{"formula": "an interstitial O at the 180° domain wall on (100) in polar orthorhombic (Pca21) Hf0.5Zr0.5O2", "case": "with the tetragonal pattern reversed and the polar layers in register, cations ordered in planes that alternate along c, charge -2, defect at (0, 0, 0.5) of the non-polar parent's cell, one defect per 51 Å² of wall, wall moving with oxygen crossing the cation plane", "xc": "HSE06 on r2SCAN+rVV10 geometries", "remark": "not checked against measurements; the extra O can hold its layer partly reversed; the wall slides freely from some places; a well on the path isn't counted; uncorrected for its images' field, which can attract the wall", "highest overall energy barrier for domain-wall motion past the defect in the easier direction [eV]": 0.527, "ΔE_barrier for the DW to pass the defect, overall, harder direction [eV]": 0.576}